First-principles data

Within mBEEF, HfAc₂N₂Se₂ [I4/mmm, tetragonal] is found to have a lowest photon energy hν with α ≥ 10 μm⁻¹ of 2.917 eV, a reflectance R at λ = 589 nm of 24.15 %, a refractive index at a wavelength of 589 nm of 2.923, a k (589 nm) of 0.155, a refractive index at a wavelength of 193 nm of 2.725 and a k (193 nm) of 1.902.
PdS6Br2 [P-1] (+1% uniaxial strain along [001], other dimensions held) was studied in r2SCAN+rVV10, where its hole conductivity effective mass (directional harmonic mean) equals 1.299 m₀, its elastic strain energy equals 0.213 meV/atom and its uniaxial stress (tension positive) equals 0.407 GPa.
BiPbSbB₂O₇ [R3, rhombohedral] was studied in HSE06 hybrid DFT, where its electron effective mass equals 0.58 m₀.
Co₂MgAsP [Cm, monoclinic] was studied in r2SCAN+rVV10 (remark: doubtful: it includes the strain energy of another functional's geometry), where its configurational energy (I4mm ordering taken as zero) equals -3.038 meV/atom.
Cs4SrCaMg2Bi4 [P1] was studied in sX-LDA, where its theoretical band gap equals 0.75 eV.
Within GFN1-xTB (tight binding), Si₅Ge₆C [P3m1, trigonal] (-1.5% uniaxial strain along [0001]) is found to have a volume of 21.4 Å³/atom.
TiMo₄SSe₉ [P3m1, trigonal] was studied in GGA-PBEsol, where its D(E) averaged from about 0.4 eV below to about 0.4 eV above E_F equals 0.539 states/eV per atom.
YS₂ [P2₁/c, monoclinic] was studied in r2SCAN-L, where its hole conductivity effective mass (directional harmonic mean) equals 0.365 m₀.
Within HSE06 hybrid DFT, MgCaF₄ [Cmcm, orthorhombic] is found to have a theoretical band gap of 8.18 eV.
Within MS-B86bl, Mo₆WNb [P4/mmm, tetragonal] is found to have a D(E) averaged from about 0.2 eV below to about 0.2 eV above E_F of 0.498 states/eV per atom.
Within GGA-PBEsol, In2AlGaSe6 [P1] (+2.25% uniaxial strain along [001]) is found to have a hole conductivity effective mass (directional harmonic mean) of 0.318 m₀, an elastic strain energy of 2.061 meV/atom and a uniaxial stress (tension positive) of 1.138 GPa.
Within r2SCAN meta-GGA, GaPt₆Sc [P4/mmm, tetragonal] is found to have an E_f of -0.81 eV/atom.
Within PET-OMat-S (machine-learned potential), Rh₅IrWTa [Amm2, orthorhombic] (remark: without LO-TO splitting) is found to have a highest Γ-point phonon frequency of 249 cm⁻¹.
Within HSE06 hybrid DFT, CuWBa₂O₆ [I4/mmm, tetragonal] (+2% biaxial strain in the (001) plane) is found to have a net spin moment of 0.10 Bohr magnetons per atom.
Within r2SCAN meta-GGA, AlGa₂N₂P [P3m1, trigonal] (at 20 GPa) is found to have a volume of 12.3 Å³/atom.
ordered In₀.₃₇₅Al₀.₆₂₅As₀.₃₇₅Sb₀.₆₂₅ [R3m, rhombohedral] was studied in r2SCAN+D3(BJ)+SOC (remark: doubtful: it includes the strain energy of another functional's geometry), where its E_f equals -0.28 eV/atom.
A free-standing 2D crystal of SnZrSSe₃ (-1% uniaxial strain in its plane, at right angles to a shortest lattice vector) was studied in HSE06 hybrid DFT, where its theoretical band gap equals 0.58 eV.
HfPd [P4/nmm] (+1.5% biaxial strain in the (110) plane) was studied in r2SCAN+rVV10 (remark: doubtful), where its average Fermi velocity equals 2.494 10⁵ m/s.
Within optPBE-vdW, WSnO₅ [C2, monoclinic] (+3% uniaxial strain along [010]) is found to have an electron effective mass of 1.35 m₀.
Pb₆S₂SeTe₃ [Pmmm, orthorhombic] (-0.75% biaxial strain in the (001) plane) was studied in GGA-PBEsol, where its elastic strain energy equals 1.033 meV/atom and its ⟨σ_∥⟩ (tension positive) equals -0.738 GPa.
Within rVV10, C₅FeSe₅ [C2/c, monoclinic] is found to have a volume of 24.3 Å³/atom.
RhRu6 [R-3m] was studied in r2SCAN meta-GGA, where its theoretical band gap equals 0.00 eV.
Within r2SCAN meta-GGA, AlAu₂BSe₄ [I4̄, tetragonal] is found to have a volume of 21.5 Å³/atom.
Within PET-OMAD-S (machine-learned potential), Bi₂CdSrRb₂ [P4̄m2, tetragonal] is found to have an E_f of -0.52 eV/atom.
14H-SiC was studied in HSE06 hybrid DFT, where its electron effective mass equals 0.46 m₀. In experiments on SiC (phase not stated), the electron mass is 0.6 m_e.
SrCa3Hf4Sb8 [R-3m] was studied in PET-MAD-S 1.6 (machine-learned potential), where its volume equals 28.4 Å³/atom.
NiCo₂Ta [I4̄m2, tetragonal] (+4.5% shear strain between [100] and [001]) was studied in GGA-PBEsol, where its theoretical band gap equals 0.00 eV.
Bi₂Hf₆P [P6̄2m, hexagonal] was studied in HSE06 hybrid DFT, where its D(E) averaged from about 0.2 eV below to about 0.2 eV above E_F equals 0.461 states/eV per atom.
SrPtH4 [Immm] was studied in revTPSS, where its hole conductivity effective mass (directional harmonic mean) equals 0.477 m₀.
NbAlPb₂O₆ [Fm3̄m, cubic] (-1.2% uniaxial strain along [110]) was studied in HSE06 hybrid DFT, where its electron effective mass equals 0.57 m₀.
PbNi₃ [Pm3̄m, cubic] was studied in GGA-PBEsol, where its volume equals 13.2 Å³/atom.
Within PET-OMat-S (machine-learned potential), Fe₆ReGe₆ [P6/mmm, hexagonal] (remark: without LO-TO splitting) is found to have a highest Γ-point phonon frequency of 342 cm⁻¹.